Computed values

With r2SCAN+rVV10, we obtain for the band of the antisymmetric Ga-N stretch of N bonded to two C and two Ga (mixed with the skeletal bend at N bonded to two C and two Ga; skeletal bend at Ga bonded to N and three O; one mode per cell) at the reacting site after the step SiMe3(NMe2) → SiMe3* + NMe2* on adsorbate-free β-Ga2O3(010) surface (1.4 nm² cell) (remark: such values missed their lab check in r2SCAN+rVV10; the product may have lower forms) a harmonic normal-mode frequency of 502 cm⁻¹ and a harmonic frequency with H replaced by D of 467 cm⁻¹.

Calculations on tantalum in place of an tungsten atom in amorphous Ni55W45 (mean over sites) with r2SCAN (remark: this method missed its lab check; a learned potential made the glass; only 1 site gave a value; sites were chosen for an easy hop of the host's atom) yield a vacancy-hop activation energy relative to W self-diffusion (migration barrier difference minus binding energy) of -0.43 eV.

Calculations on the gas-phase ligand-exchange reaction Nb(CH3)3Cl2 + SiH3N(CH3)2 → Nb(N(CH3)2)(CH3)2Cl2 + SiH3CH3 with PW6B95-D3(BJ)//ωB97X-D3(BJ) (remark: not checked against measurements) yield a ΔrH(298 K) of -82.9 kJ mol⁻¹.

Calculations on a regular N atom (as a self-trapping site) near the interface of SiO2 on Si3N4 (6.2 Å into the amorphous Si3N4 from interface 2, at a site bonded to 3 Si) with HSE06 (remark: one site in one model) yield a total spin magnetisation in charge state 0 of 0.00 Bohr magnetons.

With r2SCAN, we obtain for an O atom (bonded to 1 In and 1 Ga; 2.59 Å from the defect) at an O vacancy with one H 2.5 Å away (charge -1; as H on metal; the missing O was bonded to 2 Ga and 1 Zn; the metals nearest to the vacant site are Ga at 1.4 Å, Zn at 1.6 Å, Ga at 2.9 Å, Ga at 3.4 Å and Zn at 3.4 Å) in amorphous InGaZnO_x (In/Ga/Zn molar ratio 2/3/1) (remark: not checked against measurements; a learned potential made the glass; metals trap two of the electrons, and in HSE06 such forms are almost never as stable as charge +1; without the cell's charged background, about 0.2 eV higher per unit of positive charge; with the core hole its sign may differ) an initial-state chemical shift of the O 1s binding energy from its mean in the defect-free film of -0.99 eV and an initial-state O 1s core-level binding energy shift relative to the same atom in the defect-free structure of 0.02 eV.

Calculations on C diffusing interstitially in zirconium diboride (ZrB2) (P6/mmm) (on the way C takes a site of B and pushes that atom out, in the fastest direction, within the (001) plane) with r2SCAN + harmonic transition-state theory (remark: not checked against measurements; most of the impurity would be trapped at vacancies, so a measured diffusivity would be lower) yield a log10 of the diffusion coefficient in m²/s at 100 °C of -23.6, a log10 of the diffusion coefficient in m²/s at 400 °C of -15.8, a log10 of the diffusion coefficient in m²/s at 800 °C of -12.1, a diffusion Ea (local Arrhenius slope, 400 °C) of 1.31 eV and a log₁₀[D₀/(m² s⁻¹)] at 400 °C of -6.0.

Calculations on CH3-precovered (7.1 nm⁻²), Al-terminated Al3Ti(110) with adsorbed Ti(CH3)Cl3 (1.4 nm² cell) with RPBE//rev-vdW-DF2 (remark: the same calculation in rev-vdW-DF2 missed its lab check on clean surfaces; an adsorbed state may be short-lived; the layer has a lower arrangement that the search missed; the search may have missed a lower arrangement of the layer; the layer is metastable; it binds differently on the clean surface) yield an adsorption energy penalty vs. the clean surface (positive = weaker binding) of 1.12 eV.

Calculations on the band of the C-C stretch of CH bonded to two C (the 2nd highest in wavenumber of 4 such; 2 modes per cell) at the reacting site after the step RuCp2 → Ru(C5H5)* + C5H5* on adsorbate-free Al(111) (1.1 nm² cell) with PBEsol (remark: such values missed their lab check in r2SCAN+rVV10; the product may have lower forms) yield an intensity-weighted mean harmonic frequency of 1353 cm⁻¹.

With r2SCAN, we obtain for a Zn atom (bonded to 4 O; 3.55 Å from the defect) at an O vacancy with one H 3.9 Å away (charge +1; as H on metal; the missing O was bonded to 3 Ga; the metals nearest to the vacant site are Ga at 1.8 Å, Ga at 2.1 Å, Ga at 2.4 Å, Ga at 2.9 Å and Ga at 3.2 Å) in a-GaZnO (Ga:Zn = 5:1) (remark: not checked against measurements; a learned potential made the glass; without the cell's charged background, about 0.2 eV higher per unit of positive charge; with the core hole its sign may differ) an initial-state chemical shift of the Zn 1s binding energy from its mean in the defect-free film of 0.51 eV and an initial-state Zn 1s core-level binding energy shift relative to the same atom in the defect-free structure of 0.11 eV.

Calculations on the reaction O-H* + Si2Cl6 → O-Si(SiCl3)Cl2* + HCl (first ligand exchange; SiCl3 = trichlorosilyl) on hydroxylated wurtzite ZnO(10-10), with 3.0 terminal OH, 3.0 bridging OH and 3.0 H2O per nm² (1.34 nm² cell) with transition-state theory on RPBE//r2SCAN+rVV10 (remark: r2SCAN+rVV10 missed its lab check on barriers; a barrierless path may exist; a lower path may exist) yield a decadic logarithm of the rate per available site in 1/s, from the gas phase over the barrier, at 1 Torr and 100 °C of -14.1, a decadic logarithm of the rate per available site in 1/s, from the gas phase over the barrier, at 1 Torr and 200 °C of -11.1, a decadic logarithm of the rate per available site in 1/s, from the gas phase over the barrier, at 1 Torr and 300 °C of -9.1 and a decadic logarithm of the rate per available site in 1/s, from the gas phase over the barrier, at 1 Torr and 400 °C of -7.7.

Calculations on the reaction CH2CH2I* → CH2CHI* + H* on Pt(111) with optB88-vdW//rev-vdW-DF2 (remark: not checked against measurements) yield a reaction energy with each species adsorbed separately of -0.12 eV.

With rev-vdW-DF2, we obtain for indiffusion of atomic nitrogen at the cobalt/silicon-terminated CoSi(100) surface (1.3 N atoms/nm², from its most stable site on the surface to that up to 2.15 Å deep) (remark: not checked against measurements) an overall barrier height excluding zero-point energy of 2.12 eV, a zero-point energy correction to the barrier of -0.01 eV and a rate prefactor ν at 300 °C of 4.9e+12 s⁻¹.

Calculations on interstitial Cu in sapphire (alumina) (net spin 1 μB at charge 0 and 0 μB at charge -1, in a metastable form at charge -1) with HISS (remark: one charge is never the lowest (negative U); this method missed its lab check) yield an acceptor level (0/-) above Ev of 8.22 eV and an acceptor level (0/-) below Ec of 1.22 eV.

With B3LYP-D4/C-PCM, we obtain for the intermediate in the aqueous cleavage of the Si-O bond of SiF-O at a bridgehead of the cage Si(OSiH2O)3SiH (a cluster model of SiO2) by F⁻ (3 further explicit waters, etchant at 1 mol/L, associative path; at this point: adduct) an internuclear distance of the scissile Si–O bond to the leaving group of 1.765 Å.

With RPBE//rev-vdW-DF2, we obtain for the dissociation Si2Cl6* → SiCl2SiCl3* + Cl* on the Ni-terminated δ-Ni2Si(100) surface (axis setting b < a < c) precovered with 22.9 Ni atoms per nm² (1.05 nm² cell) (remark: the saddle is mainly another motion than the bond's breaking) an energy of the activated complex relative to the reactant in the gas phase of 0.62 eV.

With r2SCAN ΔSCF on r2SCAN+rVV10 geometries, we obtain for a surface Si atom (bonded to 3 Si, and to N of the adsorbate; 0.3 Å below the adsorbate-free surface's top heavy atom; one of 2 alike) beside intact adsorbed SiH2(NEt2)2 on pristine p(2×2)-reconstructed Si(100) with buckled dimers (coverage 0.42 per nm²) (remark: its lab check passed, but had no case like this; partly dissociated, with a bond stretched by over 18%; at best metastable, as a reacted form is lower) a Si 2p3/2 binding energy (referenced to the vacuum level of the adsorbate-free surface, calibrated to one measured line) of 104.70 eV, a ΔEB(Si 2p3/2) relative to the substrate line of 0.45 eV, an initial-state contribution to the Si 2p3/2 core-level shift relative to the substrate peak of 0.35 eV and a final-state contribution to the Si 2p3/2 core-level shift relative to the substrate peak of 0.10 eV.